Calculated properties

According to EAM (force field), MgPd4Ag4 (I4/mmm) (+3% equibiaxial strain in (110), other strain components zero) has a total energy per atom referenced to zero strain of 19.49 meV per atom and an avg. in-plane stress (+ = tension) of 5.821 GPa.
At the HSE03 level, VZr3Se5Te3 (P3m1) shows a magnetization M of 0.12 μB per atom.
At the DFT-r2SCAN level, Ba4PBiO (I4mm) shows a directionally averaged hole effective mass (harmonic mean) of 0.320 m0.
At the DFT-HSE06 level, WSnS3Se (Pm) shows a calculated bandgap of 0.00 eV.
According to SevenNet-l3i5+D3(BJ) (machine-learned potential), In2Al3P5 (R3m) has a formation energy of -0.40 eV/atom.
According to MACE-MPA-0 (machine-learned potential), W3ReMn8 (P3m1) has a Hill-averaged shear modulus G_H of 103.4 GPa, an E_Hill of 272.5 GPa, a c11 of 390.4 GPa, a c12 of 177.8 GPa, a c13 of 179.4 GPa and a c33 of 387.7 GPa.
According to DFT-HSE06, V11Mo (Immm) (uniaxial [010] strain of -0.75%) has a calculated bandgap of 0.00 eV.
According to B3LYP, Sr3MoO6 (C2/m) (-2.25% uniaxial strain along [010]) has a calculated minimum direct band gap of 4.267 eV.